DFT results

We ran anisotropic Eliashberg theory in r²SCAN on the zirconium nitride Zr4N3 [I4/mmm] and found that its anisotropic Eliashberg Tc (r2SCAN) is 8.1 K. We ran anisotropic Eliashberg theory in r²SCAN on RhBi2 intermetallic [P-1] and found that its anisotropic Eliashberg Tc (r2SCAN) is 0.0 K. In experiments on RhBi2 (phase not stated), the superconducting temperature is 2.8 K (half of normal resistance lost). When Na3C4S [Immm] is calculated with anisotropic Eliashberg theory in r²SCAN, the anisotropic Eliashberg Tc (r2SCAN) is 8.9 K. We ran anisotropic Eliashberg theory in r²SCAN on the hafnium zirconium nitride HfZr5N5 [C2/m] and found that its anisotropic Eliashberg Tc (r2SCAN) is 5.5 K. When Hf3Ti2TaN6 [R3m] is calculated with anisotropic Eliashberg theory in r²SCAN, the anisotropic Eliashberg Tc (r2SCAN) is 8.3 K. We ran anisotropic Eliashberg theory in r²SCAN on the titanium niobium carbide TiNbC2 [P4/mmm] and found that its anisotropic Eliashberg Tc (r2SCAN) is 5.5 K. When the titanium niobium nitride Ti3NbN4 [Pm-3m] is calculated with anisotropic Eliashberg theory in r²SCAN, the anisotropic Eliashberg Tc (r2SCAN) is 23.6 K. When KZr5N6 [P-3m1] is calculated with anisotropic Eliashberg theory in r²SCAN, the anisotropic Eliashberg Tc (r2SCAN) is 13.9 K. When LiLa2Mg3 intermetallic [R-3m] is calculated with anisotropic Eliashberg theory in r²SCAN, the anisotropic Eliashberg Tc (r2SCAN) is 2.2 K. When the titanium germanide Ti3Ge [Pm-3m] is calculated with anisotropic Eliashberg theory in r²SCAN, the anisotropic Eliashberg Tc (r2SCAN) is 3.9 K. When the titanium niobium carbide TiNb2C3 [P-3m1] is calculated with anisotropic Eliashberg theory in r²SCAN, the anisotropic Eliashberg Tc (r2SCAN) is 8.9 K. When the francium rubidium selenide Fr2Rb2Se [R-3m] is calculated with anisotropic Eliashberg theory in r²SCAN, the anisotropic Eliashberg Tc (r2SCAN) is 0.0 K. We ran anisotropic Eliashberg theory in r²SCAN on the holmium magnesium ruthenium hydride HoMgRuH6 [F-43m] and found that its anisotropic Eliashberg Tc (r2SCAN) is 29.5 K. When Ra2ThAu6 intermetallic [P6/mmm] is calculated with anisotropic Eliashberg theory in r²SCAN, the anisotropic Eliashberg Tc (r2SCAN) is 1.1 K. When Zr4Al2C5 [P-3m1] is calculated with anisotropic Eliashberg theory in r²SCAN, the anisotropic Eliashberg Tc (r2SCAN) is 19.0 K. We ran anisotropic Eliashberg theory in r²SCAN on In4SeS4 [I4/m] and found that its anisotropic Eliashberg Tc (r2SCAN) is 1.0 K. We ran anisotropic Eliashberg theory in r²SCAN on Mo4VGeB2 [I4/mcm] and found that its anisotropic Eliashberg Tc (r2SCAN) is 2.6 K.